DFT results

r2SCAN meta-GGA gives IrFeZn6 [Pmm2] (remark: not the ground state) a bulk modulus K of 133 GPa.

PET-OMAD-S (machine-learned potential) predicts that orthorhombic Ga5Sb2AsS3 [Pmm2] has a bulk modulus K of 36 GPa.

DFT (PBEsol) gives monoclinic europium dicarbide [C2/c] a bulk modulus K of 60 GPa.

r2SCAN meta-GGA predicts that Ca2Zr2N5 [P4/mmm] (on the lattice of Ba2Zr2N5) has a bulk modulus K of 64 GPa.

PET-MAD-S 1.6+D3(BJ) (machine-learned potential) predicts that W2MoS4Te2 [Cm] has a bulk modulus K of 40 GPa.

MACE-MPA-0 (machine-learned potential) gives monoclinic Mo5Sc [C2/m] a bulk modulus K of 254 GPa.

HSE06 hybrid DFT predicts that tetragonal Zr2CuSb3 [P-4m2] has a bulk modulus K of 100 GPa.

DFT (PBEsol) predicts that tetragonal PtRuW2 [P4/mmm] has a bulk modulus K of 336 GPa.

DFT (PBEsol) predicts that Rb2NaMnH6 [P-3m1] has a bulk modulus K of 13 GPa.

MACE-MPA-0 (machine-learned potential) predicts that monoclinic ordered Cd2Ge0.5Si0.5O4 [P2/m] has a bulk modulus K of 154 GPa.

PET-OMat-S (machine-learned potential) predicts that MgAg2SnTe3Se [Amm2] (Cm order with 42% unlike pairs) has a bulk modulus K of 37 GPa.

DFT (PBEsol) gives tetragonal Ni5Co3 [I-4m2] a bulk modulus K of 234 GPa.

PET-OMat-S (machine-learned potential) gives orthorhombic NiPd2Fe8Mn [Pmm2] a bulk modulus K of 124 GPa.

HSE06 hybrid DFT gives cubic CoPtMnGe [F-43m] (remark: doubtful: the cell is unstable against strain in DFT) a bulk modulus K of 155 GPa.

DFT (PBEsol) predicts that Ti3MoAl2 [Cmmm] (on the lattice of Ti3MoGa2) has a bulk modulus K of 156 GPa.

PET-MAD-S 1.6 (machine-learned potential) predicts that orthorhombic In3Ta2Sc [Cmmm] has a bulk modulus K of 96 GPa.

MACE-MPA-0 (machine-learned potential) gives orthorhombic plutonium monosilicide [Pnma] a bulk modulus K of 86 GPa.

PET-OMat-S (machine-learned potential) predicts that MgZn3STe3 [R3m] has a bulk modulus K of 43 GPa.

DFT (PBEsol) gives orthorhombic ordered PbSnSe0.5S1.5 [Cmmm] a bulk modulus K of 59 GPa.

DFT (PBEsol) predicts that YZnPb [P63/mmc] has a bulk modulus K of 66 GPa.

PET-MAD-S 1.6 (machine-learned potential) gives monoclinic ZnAg2SiS2Te2 [C2] a bulk modulus K of 52 GPa.

r2SCAN meta-GGA predicts that tetragonal ordered Sr0.8Ca0.2O [I4/m] has a bulk modulus K of 97 GPa.

Stillinger-Weber (force field) predicts that rhombohedral ordered Cd0.25Zn0.75S0.75Te0.25 [R3m] has a bulk modulus K of 74 GPa.

MACE-MPA-0 (machine-learned potential) predicts that orthorhombic MoV3C4 [Imma] has a bulk modulus K of 345 GPa.

rev-vdW-DF2 predicts that monoclinic ScInCl6 [C2] has a bulk modulus K of 16 GPa.

DFT-LDA predicts that NiAs-type SnPt [P63/mmc] has a bulk modulus K of 161 GPa.

PET-OMAD-S+D3(BJ) (machine-learned potential) gives Hf3TeS5 [P31m] a bulk modulus K of 43 GPa.

BLYP predicts that KCdCl2Br [P4/mmm] has a bulk modulus K of 25 GPa.

PET-OMat-S (machine-learned potential) predicts that orthorhombic FeCr2 [Fmmm] has a bulk modulus K of 166 GPa.

PET-OMAD-S (machine-learned potential) predicts that hexagonal AlPtNb [P-62m] has a bulk modulus K of 187 GPa.

DFT (PBEsol) predicts that tetragonal Ru3V5 [P4/mmm] has a bulk modulus K of 261 GPa.

DFT (PBEsol) gives orthorhombic Y3Ba7O2 [Cmmm] a bulk modulus K of 23 GPa.